DFT results

compound; case; method; remark; base-10 logarithm of the defect diffusivity in cm²/s at 100 °C in the +2 charge state; base-10 logarithm of the defect diffusivity in cm²/s at 200 °C in the +2 charge state; base-10 logarithm of the defect diffusivity in cm²/s at 300 °C in the +2 charge state; base-10 logarithm of the defect diffusivity in cm²/s at 400 °C in the +2 charge state
oxygen vacancy in amorphous indium–gallium–zinc oxide (In:Ga:Zn atomic ratio 1:1:2); 162-atom sample no. 2; HISS + transition-state theory with r²SCAN prefactors; "a learned potential made the glass; not checked against measurements; the highest saddle's energy is only estimated"; -20.6; -16.5; -13.8; -12.0